## cubic RhBiS [No. 198]
MACE-MPA-0 (machine-learned potential) results
volume: 20.1 Å^3/atom

## tetragonal LiHg2InS4 [No. 82]
r²SCAN results
computed band gap E_g: 1.30 eV